Calculated properties

cubic BN, Zn-for-B substitution, charge -1
functional: HSE06 hybrid DFT
Zn self-force constant (same in all directions): 30.5 eV/Å²

clean Si(111)-(2×2) adatom reconstruction, reaction SiH4(g) → SiH3* + H* (dissociative adsorption; SiH3 goes to the Si rest atom and H to the Si adatom) at an adatom and the nearest rest atom (bare Si and bare Si), 1.54 nm² cell
functional: transition-state theory on HSE06-D3(BJ)//r²SCAN+rVV10
remark: r2SCAN+rVV10 missed its lab check on barriers
log10 of the reaction rate per free site in s⁻¹ from the gas at 1 Torr and 400 °C: 0.6
log10 of the reaction rate per free site in s⁻¹ from the gas at 1 Torr and 600 °C: 1.3
log10 of the reaction rate per free site in s⁻¹ from the gas at 1 Torr and 800 °C: 1.8
log10 of the reaction rate per free site in s⁻¹ from the gas at 1 Torr and 1000 °C: 2.2
log10[k(400 °C)/s⁻¹], starting from the adsorbed state: 6.1
log10[k(600 °C)/s⁻¹], starting from the adsorbed state: 7.3

Mo (Im-3m), interstitial O
functional: PBEsol + defect scattering theory
dilute-limit defect resistivity per at.%: 6.66 μΩ cm per at.%

4H-SiC, C self-interstitial, 4H polytype, charge 0, spin 1, about Cs symmetry, nucleus: Si with 4 C at 1.78 to 1.89 Å, 2.64 Å from the atom with the most spin
functional: PBEsol on HSE06 geometries
remark: the isotropic part lacks core polarization
²⁹Si isotropic hf coupling (A_xx + A_yy + A_zz)/3: -55.9 MHz
anisotropic HF interaction constant b for ²⁹Si (defined by A∥ = a + 2b): -4.84 MHz